First-principles data

At the HSE06 on r2SCAN+rVV10 geometries level, wurtzite Al0.75Sc0.25N doped with 8.33% La on the cation sites ((0001) epitaxial film, +3% biaxial strain, alloy modeled by one Al32Sc12La4N48 SQS, polarization reversal of 48 formula units along the lowest path found without constraints) (remark: not checked against measurements) shows a switching barrier E_b of 45.5 meV per formula unit.
According to RPA@r2SCAN on r2SCAN+rVV10 geometries, wurtzite-structure GaN ((0001) film, +3% biaxial strain, homogeneous polarization switching via the h-BN-like structure) (remark: not checked against measurements) has a switching barrier E_b of 447.3 meV per formula unit.
According to r2SCAN+rVV10, wurtzite Al0.67Sc0.33N with Ga on 8.33% of the cation sites ((0001) film at +2% biaxial strain, one quasi-random Al28Sc16Ga4N48 cell, lowest unconstrained path found for polarization reversal in 48 formula units) (remark: not checked against measurements) has a switching barrier E_b of 58.3 meV per formula unit.
According to r2SCAN+rVV10, the polar Pca2₁ phase of ZrO2 with 6.25 cat.% Ga and F on 3.12% of anion sites (zero pressure, single Zr30Ga2O62F2 SQS realization, uniform (no nucleation or domain walls) switching via Pbcm with through-plane O displacement past the cations) (remark: not checked against measurements) has a switching barrier E_b of 117.4 meV per formula unit, a relative energy of the reversed state (initial state = 0, dopants not redistributed) of 0.2 meV per formula unit and a P_s along c (ΔP/2) of 70.7 μC/cm².
At the LDA level, Zn-Hf co-doped wurtzite AlN with 25% Zn and 25% Hf on the cation sites (zero stress, one Al24Zn12Hf12N48 SQS supercell, coherent switching path through the planar layered-hexagonal structure) (remark: not checked against measurements) shows a switching barrier E_b of 89.0 meV per formula unit, a relative energy of the reversed state (initial state = 0, dopants not redistributed) of -6.8 meV per formula unit and a P_s along c (ΔP/2) of 110.2 μC/cm².
According to LDA, Cr-doped polar orthorhombic Hf0.5Zr0.5O2 (Pca2₁) with Cr on 6.25% of cation sites and charge-compensating vacancies on 1.56% of O sites (zero pressure, single Hf15Zr15Cr2O63 SQS realization, uniform (no nucleation or domain walls) switching via Pbcm with through-plane O displacement past the cations) (remark: not checked against measurements) has a switching barrier E_b of 178.3 meV per formula unit, a relative energy of the reversed state (initial state = 0, dopants not redistributed) of 28.5 meV per formula unit and a P_s along c (ΔP/2) of 73.5 μC/cm².
According to LDA, Mg/O co-substituted wurtzite Al0.67Sc0.33N (2.08% of cation sites Mg, 2.08% of anion sites O) (zero stress, one Al31Sc16MgN47O SQS supercell, coherent switching path through the planar layered-hexagonal structure) (remark: not checked against measurements) has a switching barrier E_b of 43.9 meV per formula unit and a relative energy of the reversed state (initial state = 0, dopants not redistributed) of 4.7 meV per formula unit.
At the HSE06 on r2SCAN+rVV10 geometries level, polar orthorhombic (Pca21) HfO2 with Mg on 3.12% of the cation sites and compensating vacancies on 1.56% of the O sites ((111) film at +1% biaxial strain, one quasi-random Hf31MgO63 cell, lowest unconstrained path found for polarization reversal in 32 formula units) (remark: not checked against measurements) shows a switching barrier E_b of 65.2 meV per formula unit.